{"formula": "rock salt SnTe", "xc": "vdW-DF2", "remark": "negative for an imaginary frequency, so the structure is unstable in this method; without LO-TO splitting", "highest zone-center phonon frequency [cm⁻¹]": -66, "experimental value": "zone-centre TO phonon = 3.2 meV (rock salt, 4 K)"}
{"formula": "tetragonal SiU3", "xc": "vdW-DF2", "spin moment of U [μB]": 0.78}
{"formula": "tetragonal ClHg", "sg": "I4/mmm", "xc": "r2SCAN", "formation energy [eV per atom]": -0.71, "experimental value": "formation enthalpy = -265.4 kJ/mol for Hg2Cl2 (calomel, 298.15 K)"}
{"formula": "Pb", "sg": "Fm-3m", "xc": "B3LYP", "Debye temperature [K]": 100, "experimental value": "Debye temperature = 88 K (approximate value)"}